Simulation summary

formula & case & theory & remark & result \\
\hline
supported Fe_6 cluster on 1L PtSe$_{2}$ (1T polytype) & most stable horizontal arrangement & r2SCAN+rVV10 & the flat form may be barely stable, or a saddle; the flat form isn't level & minimum intra-cluster Fe-Fe bond length 2.35 Å; distance to the nearest surface Se atom 2.42 Å; Bader charge transfer from the cluster to the support (positive when the cluster loses electrons) 1.96 e; total Hirshfeld spin moment of the cluster 19.2 μB; cluster–support adhesion energy, E$_{adh}$ (gas-phase cluster fixed in the adsorbed geometry as reference, positive for binding) 6.35 eV \\
cluster of 5 Fe atoms on freestanding single-layer MoS$_{2}$ with one S vacancy per 16 top-layer S sites & most stable horizontal arrangement & r2SCAN+rVV10 & the flat form isn't level & minimum intra-cluster Fe-Fe bond length 2.28 Å; distance to the nearest surface S atom 2.15 Å; Bader charge transfer from the cluster to the support (positive when the cluster loses electrons) 1.84 e; total Hirshfeld spin moment of the cluster 15.0 μB; cluster–support adhesion energy, E$_{adh}$ (gas-phase cluster fixed in the adsorbed geometry as reference, positive for binding) 6.81 eV \\
a 6-atom Fe cluster on bare ZrN(100) & lowest heaped or upright form & r2SCAN+rVV10 & its magnetic state differs between methods & minimum intra-cluster Fe-Fe bond length 2.34 Å; distance to the nearest surface N atom 1.91 Å; Bader charge transfer from the cluster to the support (positive when the cluster loses electrons) -0.54 e; total Hirshfeld spin moment of the cluster 17.7 μB; cluster–support adhesion energy, E$_{adh}$ (gas-phase cluster fixed in the adsorbed geometry as reference, positive for binding) 10.04 eV \\
Fe_2 on clean TiC(100) & most stable horizontal arrangement & r2SCAN+rVV10 & - & minimum intra-cluster Fe-Fe bond length 2.37 Å; distance to the nearest surface C atom 1.85 Å; Bader charge transfer from the cluster to the support (positive when the cluster loses electrons) 0.47 e; total Hirshfeld spin moment of the cluster 6.8 μB; cluster–support adhesion energy, E$_{adh}$ (gas-phase cluster fixed in the adsorbed geometry as reference, positive for binding) 5.00 eV \\